According to PBE, monoclinic Mo3Ti2(100) [C2/m, No. 12] (12.7 Å slab) (remark: doubtful: it includes the strain energy of another functional's geometry) has a surface energy per unit area of 2.3 J/m2.